Q: What does r2SCAN meta-GGA give for Al–Mo vacancy pair in monoclinic Al8Mo3 (C2/m, No. 12) (β = 101°) (remark: not checked against measurements; a lower path may exist; uses lower magnetic states in which it wasn't relaxed)?
A: The migration volume along b is 4.0 Å^3, the Vineyard prefactor for migration along b is 52 THz and the magnitude of the imaginary frequency at the saddle point along b is 1.5 THz.

Q: What does rev-vdW-DF2 give for AlI3 adsorbed on Al-terminated θ-CuAl2(001) precovered with 15.7 Al per nm² (A = 1.46 nm²) (remark: this method missed its lab check on clean surfaces; an adsorbed state may be short-lived)?
A: The adsorption energy (negative values indicate binding) is -1.99 eV and the shift in adsorption energy vs. the clean surface (positive if weaker) is 0.19 eV.

Q: What does HSE06 hybrid DFT give for Mo at an interstitial site (Mo_i) in monoclinic HfO2 (P21/c, No. 14) (charge -3, spin 1/2, about C1 symmetry, nucleus: Mo with 4 O at 2.10 to 2.23 Å and 6 Hf at 2.55 to 2.75 Å, part of the defect and with the most spin) (remark: this charge is never the stable one)?
A: The Voronoi spin population of the atom is 0.482 electrons, the net s-electron spin within the atom's projector augmented-wave sphere is 0.012 electrons, the p-projected spin magnetization within the atom's PAW sphere is 0.013 electrons, the d-orbital spin population in the atom's PAW sphere is 0.289 electrons and the f component of the site's PAW-sphere spin magnetisation is 0.001 electrons.

Task: estimate the optB88-vdW//r2SCAN+rVV10 result for the reaction Hf(OtBu)4 → C16H35HfO4* + H* (by C-H scission; Hf(OtBu)4 = tetrakis(tert-butoxo)hafnium) at a full inhibitor layer of acetic acid (bound by AcOH → C2H3O2* + ½ H2; 7.6 per nm²), less one molecule per cell, on pristine Ru(0001) (supercell area of 1.57 nm²) (remark: not checked against measurements).
Answer: ETS − E(separated reactants) 1.26 eV, activation barrier from the adsorbed state 2.27 eV, transition-state energy difference between the inhibited and uninhibited surfaces (inhibited − uninhibited, each at its best site) 2.98 eV and ΔE_rxn (separated reactants → adsorbed products) 0.87 eV

Q: What does ωB97M-V//ωB97X-D3(BJ) give for the gas-phase abstraction Ru(EtCp)(dmpd) + CH3 → Ru(CH3C(CH2)CHC(CH2)CH2)(EtCp) + CH4 (dmpd: 2,4-dimethylpentadienyl)?
A: The κ_Eckart (highest TS, 100 °C) is 9.8, the κ_Eckart (highest TS, 200 °C) is 3.7, the κ_Eckart (highest TS, 300 °C) is 2.4 and the κ_Eckart (highest TS, 400 °C) is 1.9.

Q: What does RPBE//r2SCAN+rVV10 give for a rearranged surface-fluorinated wz-ZnO(10-10) slab bearing F, with HF adsorbed at an areal density of 6.0 nm⁻² (cell area 1.34 nm²) (remark: a rebuilt layer, which a real surface needn't reach)?
A: The vacuum-level shift ΔE_vac from the unmodified surface, with the slab-interior potential as reference is -0.39 eV.

Task: estimate the r2SCAN meta-GGA result for a Ga atom (bonded to 5 O; to 4 O without the defect; 3.90 Å from the defect) at an O vacancy (charge 0; the missing O was bonded to 2 In and 1 Ga; nearest metals Ga at 1.6 Å, In at 1.7 Å, In at 2.2 Å, Zn at 3.8 Å and In at 3.9 Å) in amorphous InGaZnO_x (In/Ga/Zn molar ratio 2/1/1) (remark: such values missed their lab check; a learned potential made the glass).
Answer: C_Q (e²qQ/h) of ⁷¹Ga 25.9 MHz and electric field gradient asymmetry parameter 0.74

Task: estimate the scalar-relativistic r2SCAN result for an isolated system of one neutral cobalt atom and one neutral mercury atom (lowest-lying state found, measured from the free-atom dissociation limit) (remark: not checked against measurements; r2SCAN's free Co atom has a configuration that isn't the lowest in CCSD(T)).
Answer: interaction potential at an internuclear distance of 1 Å 174.4 eV, interaction potential at an internuclear distance of 1.1 Å 112.4 eV, interaction potential at an internuclear distance of 1.2 Å 73.41 eV, interaction potential at an internuclear distance of 1.3 Å 48.10 eV, interaction potential at an internuclear distance of 1.4 Å 31.44 eV and interaction potential at an internuclear distance of 1.5 Å 20.59 eV